Calculated properties

According to rigid-ion Morse (force field), TiSiO4 (space group Pmc21) (remark: without LO-TO splitting) has a maximum zone-center phonon frequency (no LO-TO splitting) of 1064 cm-1.
At the DFT (PBE) level, W3MoO12 (space group I4mm) (remark: doubtful: it includes the strain energy of another functional's geometry) shows a ΔH_f of -2.1 eV atom⁻¹.